Q: What does r2SCAN give for rhombohedral CaN2Zr in R-3m, #166?
A: The shortest Zr–N bond length is 2.26 Å and the shortest Ca–N bond length is 2.49 Å.

Q: What does r2SCAN+rVV10 give for monoclinic Ag2GeHgSe3Te in Cm, #8?
A: The shortest Ge–Se bond length is 2.36 Å, the shortest Ag–Se bond length is 2.59 Å, the shortest Ge–Te bond length is 2.61 Å and the shortest Hg–Se bond length is 2.72 Å.

Task: estimate the r2SCAN+rVV10 result for defect chalcopyrite cadmium indium telluride.
Answer: shortest In–Te bond length 2.80 Å and shortest Cd–Te bond length 2.83 Å

Q: What does r2SCAN give for monoclinic HfO8SrV2 in C2/m, #12?
A: The shortest V–O bond length is 1.64 Å, the shortest Hf–O bond length is 2.05 Å and the shortest Sr–O bond length is 2.57 Å.

Q: What does r2SCAN give for rhombohedral magnesium hexafluorogermanate in R-3, #148?
A: The shortest Ge–F bond length is 1.80 Å and the shortest Mg–F bond length is 1.98 Å.

Q: What does r2SCAN+rVV10 give for monoclinic ordered Sc2Te2.5Se0.5 in C2/m, #12?
A: The shortest Sc–Te bond length is 2.80 Å and the shortest Sc–Se bond length is 2.86 Å.

Q: What does r2SCAN+rVV10 give for trigonal Ge3SeTe2 in P-3m1, #164?
A: The shortest Ge–Se bond length is 2.83 Å and the shortest Ge–Te bond length is 2.95 Å.

Task: estimate the r2SCAN result for trigonal Al2K2O7Sb2 in P-3m1, #164.
Answer: shortest Al–O bond length 1.71 Å, shortest Sb–O bond length 1.95 Å and shortest K–O bond length 2.90 Å

Task: estimate the r2SCAN+rVV10 result for tetragonal thallium gallium ditelluride in I4/mcm, #140.
Answer: shortest Ga–Te bond length 2.65 Å and distance between nearest thallium atoms 3.42 Å

Task: estimate the r2SCAN result for hexagonal Bi2S6Ta3 in P63/mcm, #193.
Answer: shortest Ta–S bond length 2.46 Å and shortest Bi–S bond length 2.83 Å

Task: estimate the r2SCAN result for monoclinic La5O12Ta2 in C2/m, #12.
Answer: shortest Ta–O bond length 1.96 Å and shortest La–O bond length 2.42 Å

Q: What does r2SCAN give for tetragonal KLaNaNbO5 in P4/nmm, #129?
A: The shortest Nb–O bond length is 1.83 Å, the shortest Na–O bond length is 2.25 Å, the shortest La–O bond length is 2.52 Å and the shortest K–O bond length is 2.91 Å.

Task: estimate the r2SCAN result for Zr3N2 in Immm.
Answer: shortest Zr–N bond length 2.25 Å

Q: What does r2SCAN give for orthorhombic ordered Mg2.5Zn0.5N2 in Pmmn, #59?
A: The shortest Zn–N bond length is 2.04 Å and the shortest Mg–N bond length is 2.05 Å.

Task: estimate the r2SCAN result for HgZnO2 in I-42d.
Answer: shortest Zn–O bond length 1.96 Å and shortest Hg–O bond length 2.28 Å

Task: estimate the r2SCAN+rVV10 result for rhombohedral ordered MgTe0.5Se0.5 in R3m, #160.
Answer: shortest Mg–Se bond length 2.57 Å and shortest Mg–Te bond length 2.74 Å

Task: estimate the r2SCAN result for rhombohedral KBOC in R3m, #160.
Answer: shortest B–O bond length 1.36 Å, shortest K–O bond length 2.77 Å and shortest K–Cl bond length 3.26 Å

Q: What does r2SCAN give for monoclinic Li3O4Ru in P2/c, #13?
A: The shortest Ru–O bond length is 1.87 Å and the shortest Li–O bond length is 2.03 Å.

Q: What does r2SCAN give for rhombohedral BaO12Ru3 in R3c, #161?
A: The shortest Ru–O bond length is 1.68 Å and the shortest Ba–O bond length is 2.70 Å.

Q: What does r2SCAN give for cubic GaIrMgTi in F-43m, #216?
A: The shortest Mg–Ga bond length is 2.69 Å, the shortest Mg–Ti bond length is 2.69 Å and the shortest Ti–Ir bond length is 2.69 Å.

Q: What does r2SCAN give for triclinic F6HgKRb2 in P-1, #2?
A: The shortest Hg–F bond length is 2.08 Å, the shortest K–F bond length is 2.55 Å and the shortest Rb–F bond length is 2.87 Å.

Q: What does r2SCAN+rVV10 give for monoclinic AuBr2Cl2Rb in C2/c, #15?
A: The shortest Au–Cl bond length is 2.30 Å, the shortest Au–Br bond length is 2.46 Å and the shortest Rb–Cl bond length is 3.41 Å.

Task: estimate the r2SCAN+U result for cubic Ca3Cr2O12Ti3 in Ia-3d, #230.
Answer: shortest Ti–O bond length 1.82 Å, shortest Cr–O bond length 2.00 Å and shortest Ca–O bond length 2.41 Å

Q: What does r2SCAN give for orthorhombic GaH5Sr in Pnma, #62?
A: The shortest Ga–H bond length is 1.58 Å and the shortest Sr–H bond length is 2.39 Å.

Q: What does r2SCAN give for monoclinic Ga2O7Ti2 in P21/c, #14?
A: The shortest Ti–O bond length is 1.75 Å and the shortest Ga–O bond length is 1.83 Å.

Task: estimate the r2SCAN result for monoclinic O7Ta2Zn2 in C2/m, #12.
Answer: shortest Ta–O bond length 1.83 Å and shortest Zn–O bond length 1.94 Å

Q: What does r2SCAN+rVV10 give for orthorhombic As2CaMgSr in Cmc21, #36?
A: The shortest Mg–As bond length is 2.61 Å, the shortest Ca–As bond length is 2.93 Å and the shortest Sr–As bond length is 3.14 Å.

Task: estimate the r2SCAN+rVV10 result for spinel Ho2MgSe4.
Answer: shortest Mg–Se bond length 2.59 Å and shortest Ho–Se bond length 2.83 Å

Task: estimate the r2SCAN result for trigonal Al2F9Sc in P-3m1, #164.
Answer: shortest Al–F bond length 1.79 Å and shortest Sc–F bond length 2.00 Å

Task: estimate the r2SCAN+U result for FeMoO4Cl in P4/nmm.
Answer: shortest Mo–O bond length 1.76 Å, shortest Fe–O bond length 1.96 Å and shortest Fe–Cl bond length 2.24 Å

Task: estimate the r2SCAN result for cubic O8SnZr3 in P-43m, #215.
Answer: shortest Sn–O bond length 1.97 Å and shortest Zr–O bond length 2.13 Å

Task: estimate the r2SCAN result for triclinic CuF6Ir in P-1, #2.
Answer: shortest Cu–F bond length 1.91 Å and shortest Ir–F bond length 1.92 Å